Computed values

compound & space group & case & functional & remark & surface energy per unit area [J/m^2] \\
\hline
Ba₂Si(010) slab & Pnma & 7.9 Å film & r2SCAN & - & 0.53 \\
ordered Hf₀.₅Ti₁.₅CN(110) slab & P4mm & 4.4 Å film & vdW-DF-C09 & doubtful: it includes the strain energy of another functional's geometry & 2.08 \\
SrBiF5 & C2/c & (010) surface, 8.0 Å film & HSE06 & - & 0.43 \\
Ti₅RuFe₄(110) slab & P4/mmm & 6.3 Å film & MACE-MPA-0 (machine-learned potential) & - & 2.35 \\
Tl₂CrF₆(112̄0) slab & P3̄m1 & 8.7 Å film & PBEsol & - & 0.19 \\
beta-RbCrCl3 & C2/m & (100) surface, 12.0 Å film & r2SCAN+rVV10 & not the ground state & 0.21 \\
Ag₅F₃Br₂(100) slab & C2/m & 5.1 Å film & SevenNet-l3i5 (machine-learned potential) & - & 0.22 \\
PtB(112̄0) slab & P3̄m1 & 4.6 Å film & PET-OMat-S (machine-learned potential) & - & 1.64 \\
VTiSi₄(110) slab & F222 & 4.0 Å film & rMS-RPBEl & doubtful: it includes the strain energy of another functional's geometry & 1.93 \\
MgPbSe₂(112̄0) slab & R3m & 8.0 Å film & HSE06 & - & 0.27 \\
RhIn2 & I4/mcm & (101) surface, 6.4 Å film & r2SCAN & doubtful: it includes the strain energy of another functional's geometry & 0.84 \\
ordered Mg₀.₂₅Hg₀.₇₅S₀.₇₅Se₀.₂₅(112̄0) slab & R3m & 10.4 Å film & WC & doubtful: it includes the strain energy of another functional's geometry & 0.35 \\